Ca2Cu3Ge in P63/mmc, (10-10) surface, 9.2 Å film / r²SCAN / average nearest-neighbor distance: 2.649 Å / extent of the slab's atomic coordinates along the surface normal: 8.067 Å / min. internuclear distance: 2.446 Å
Heusler ScCu2Ga in Fm-3m, (110) surface, 10.8 Å film / r²SCAN / average nearest-neighbor distance: 2.604 Å / extent of the slab's atomic coordinates along the surface normal: 9.015 Å / min. internuclear distance: 2.573 Å
Cu2PS4 in I-42m, (101) surface, 13.8 Å film / r²SCAN / average nearest-neighbor distance: 2.105 Å / extent of the slab's atomic coordinates along the surface normal: 12.80 Å / min. internuclear distance: 2.010 Å
orthorhombic MoNiSi in #62, (100) face, film thickness 8.9 Å / r²SCAN / average nearest-neighbor distance: 2.340 Å / extent of the slab's atomic coordinates along the surface normal: 8.579 Å / min. internuclear distance: 2.192 Å